Simulation summary

Formula; Symmetry; Functional; Result
hexagonal Sc4As3Se; P-6m2; DFT (PBEsol); compression modulus 91 GPa
Heusler Rh2MnSi (331); -; r2SCAN meta-GGA; work function φ 4.38 eV